First-principles data

1. Bi₃GeSe₆ [No. 36]: r2SCAN+rVV10 crystal density 6.88 g/cm³, energy relative to the most stable decomposition products 111 meV/atom, E_coh per atom 3.08 eV atom⁻¹, density of states at the Fermi level 0.35 per eV per atom
2. BaNiSi2 [Pmmn]: DFT-r2SCAN crystal density 5.06 g/cm³, energy relative to the most stable decomposition products -28 meV/atom, E_coh per atom 4.58 eV atom⁻¹, density of states at the Fermi level 0.40 per eV per atom
3. RbMo₃Te₃ [No. 176]: r2SCAN+rVV10 crystal density 6.50 g/cm³, energy relative to the most stable decomposition products -75 meV/atom, E_coh per atom 4.35 eV atom⁻¹
4. NdNi₂Sb₂ [No. 139]: DFT-r2SCAN crystal density 8.37 g/cm³, energy relative to the most stable decomposition products 44 meV/atom, density of states at the Fermi level 0.35 per eV per atom
5. CaLa₅S₈ [No. 82]: r2SCAN+rVV10 crystal density 5.01 g/cm³, energy relative to the most stable decomposition products 12 meV/atom, E_coh per atom 5.94 eV atom⁻¹, density of states at the Fermi level 0.52 per eV per atom
6. Co₁₆Si₁₅Bi [No. 225]: DFT-r2SCAN crystal density 7.37 g/cm³, energy relative to the most stable decomposition products 281 meV/atom, E_coh per atom 4.79 eV atom⁻¹, density of states at the Fermi level 0.46 per eV per atom
7. Mg₂Cd₂TeSe₃ [No. 5]: DFT-r2SCAN crystal density 4.55 g/cm³, energy relative to the most stable decomposition products 40 meV/atom, E_coh per atom 2.96 eV atom⁻¹
8. Sc5ZrN4 [P-3m1]: DFT-r2SCAN crystal density 4.33 g/cm³, energy relative to the most stable decomposition products 44 meV/atom, E_coh per atom 6.21 eV atom⁻¹, density of states at the Fermi level 0.30 per eV per atom
9. Sc₂Ir₅SiB₂ [No. 127]: DFT-r2SCAN crystal density 13.94 g/cm³, energy relative to the most stable decomposition products -24 meV/atom, E_coh per atom 7.00 eV atom⁻¹, density of states at the Fermi level 0.24 per eV per atom
10. Ca₇Ce₈Re₈CdH₄₈ [No. 216]: r2SCAN+U crystal density 6.39 g/cm³
11. CePt₂Be₂N [No. 139]: DFT-PBEsol crystal density 11.39 g/cm³, energy relative to the most stable decomposition products 48 meV/atom, density of states at the Fermi level 1.02 per eV per atom
12. Hf₆C [No. 162]: DFT (LDA) crystal density 13.57 g/cm³, energy relative to the most stable decomposition products 78 meV/atom, density of states at the Fermi level 0.60 per eV per atom
13. Ti₅As₃ [No. 62]: DFT-r2SCAN crystal density 6.03 g/cm³, energy relative to the most stable decomposition products 24 meV/atom, E_coh per atom 4.98 eV atom⁻¹, density of states at the Fermi level 0.72 per eV per atom
14. Ca2Te3O8 [C2/c]: DFT-r2SCAN crystal density 4.07 g/cm³, energy relative to the most stable decomposition products 16 meV/atom, E_coh per atom 4.48 eV atom⁻¹
15. Tb6FeBi2 [P-62m]: r2SCAN+rVV10 crystal density 9.45 g/cm³, energy relative to the most stable decomposition products 17 meV/atom, density of states at the Fermi level 0.59 per eV per atom
16. CaMgFe₂Ti₂(PO₄)₆ [No. 146]: r2SCAN+U crystal density 3.12 g/cm³, energy relative to the most stable decomposition products 13 meV/atom